PBEsol ΔSCF on r2SCAN+rVV10 geometries gives a surface Ir atom (bonded to 9 Ir, and to Cl of the adsorbate; level with the adsorbate-free surface's top heavy atom; one of 6 alike) beside the adsorbed product of the step TiCl3* → TiCl2* + Cl* (earlier: TiCl4 dissociates at its bond to Cl) on clean (111) surface of iridium (surface coverage 0.98 nm⁻²) (remark: its lab check passed, but had no case like this; the product may have lower forms) a core-level Ir 4f7/2 binding energy (from the Fermi level, calibrated to one measured line) of 60.48 eV and a core-level Ir 4f7/2 binding-energy shift (relative to the substrate's own line) of -0.33 eV.